With r2SCAN, we obtain for GaIn2Li3Te6 [I-42d, no. 122] a shear modulus of elasticity of 13 GPa and a Young's modulus of 33 GPa. Calculations on Cr2O7Ti2 [P-1, no. 2] with r²SCAN+U yield a shear modulus of elasticity of 98 GPa and a Young's modulus of 254 GPa. With r²SCAN+U, we obtain for vanadium dioxyfluoride (VO2F) [Cmm2, no. 35] a shear modulus of elasticity of 22 GPa and a Young's modulus of 52 GPa. With r2SCAN, we obtain for HNi4Ti [Cmmm, no. 65] a shear modulus of elasticity of 98 GPa and a Young's modulus of 254 GPa. With r2SCAN, we obtain for CoInZr [P-62m, no. 189] a shear modulus of elasticity of 60 GPa and a Young's modulus of 155 GPa. With r2SCAN, we obtain for MgO5Zn4 [Imm2, no. 44] a shear modulus of elasticity of 43 GPa and a Young's modulus of 117 GPa. Calculations on GeSe2Sn [R3m, no. 160] with r²SCAN+rVV10 yield a shear modulus of elasticity of 22 GPa and a Young's modulus of 55 GPa. With r²SCAN+D4, we obtain for mitrofanovite Pt3Te4 [R-3m] a shear modulus of elasticity of 34 GPa and a Young's modulus of 86 GPa. With r2SCAN, we obtain for Ca6Ti3Ta5N14 [P2/m] a shear modulus of elasticity of 158 GPa and a Young's modulus of 383 GPa. With r²SCAN+rVV10, we obtain for Nb2SbTe6Zr [I4/mmm, no. 139] a shear modulus of elasticity of 67 GPa and a Young's modulus of 163 GPa. With r2SCAN, we obtain for CoSi3 [P-3m1, no. 164] a shear modulus of elasticity of 60 GPa and a Young's modulus of 158 GPa. With r2SCAN, we obtain for Ag3Br3ClOY [P4/nmm, no. 129] a shear modulus of elasticity of 14 GPa and a Young's modulus of 38 GPa.